formula  space group  system  theory  remark  result  measured
CuTa  Pm-3m  -  LAK  -  ΔE_f 0.20 eV/atom  -
BaO6SrZr2  Pmm2  -  GGA-PBE  -  ΔE_f -3.29 eV/atom  -
ordered AlAs0.75Sb0.25  Cm  ε_biax = +1% in the (010) plane  r2SCAN+D3(BJ)  -  calculated lowest direct band-gap energy E_dir 1.297 eV  -
ordered Hf0.5Ti0.5N  P-6m2  -  MS2  -  density of electronic states g(E) within roughly 0.2 eV on either side of the Fermi level 0.269 states/eV per atom  -
ordered AlP0.75As0.25  Amm2  -  r2SCAN+rVV10  -  calculated lowest direct band-gap energy E_dir 1.750 eV  -
Ga3Al3N4As2  Pmm2  -  r²SCAN  -  atomic volume 14.1 Å³ per atom  -
Ge2MgSnTe5  P3m1  -  DFT-LDA  -  density of electronic states g(E) within roughly 0.2 eV on either side of the Fermi level 0.609 states/eV per atom  -
SnGeSTe  R3m  +2.25% shear strain between [1-100] and [0001]  r2SCAN+rVV10  -  average electron effective mass 0.18 m_0  -
Al2BiLaO6  I-42m  +0.75% strain applied along the [100] axis  PET-OMat-S (machine-learned potential)  -  strain energy E_s 0.534 meV atom⁻¹; axial stress under uniaxial loading (tensile positive) 2.020 GPa  -
Au4In6Rb  P-6m2  -  PBEsol+D3  -  density of electronic states g(E) within roughly 0.4 eV on either side of the Fermi level 0.342 states/eV per atom  -
CoGeIrSi  Pmn21  -  r²SCAN  doubtful: it includes the strain energy of another functional's geometry  ΔE_f -0.38 eV/atom  -
SZn  P63mc  +2.25% shear, axes [1-100] and [0001]  GGA-PBE  -  average nearest-neighbor distance 2.352 angstrom; minimum distance from S to its nearest neighbors 2.350 angstrom; largest S–ligand distance in the first coordination shell 2.363 angstrom  -
CoPtNi  Imm2  -0.75% uniaxial strain along [100]  GGA-PBEsol  -  density of electronic states g(E) within roughly 0.2 eV on either side of the Fermi level 0.945 states/eV per atom; mean Fermi speed 3.257 10⁵ m/s; spin polarization ratio near the Fermi energy -59.67 %; maximum atom-resolved spin moment 1.820 μ_B; strain energy E_s 0.804 meV atom⁻¹; axial stress under uniaxial loading (tensile positive) -2.799 GPa  -
AlBN2  P3m1  at 10 GPa  MACE-MPA-0 (machine-learned potential)  -  atomic volume 8.0 Å³ per atom  -
alpha-MoSi2  I4/mmm  -1.2% uniaxial strain along [001]  GGA-PBE  -  average transverse strain 0.215 %  -
wurtzite CdTe  P63mc  -  revPBE+D3  -  C33 62.09 GPa; C44 9.17 GPa; ν_H 0.380; polycrystalline longitudinal sound velocity 3.009 km/s; S-wave velocity of the polycrystalline material 1.323 km/s; Debye characteristic temperature from elastic data 137.1 K  CdTe (F-43m): Debye temperature = 162 K; CdTe (zincblende, F-43m): Poisson's ratio = 0.41, longitudinal speed of sound = 3.35 km/s, transverse speed of sound = 1.7 km/s (300 K)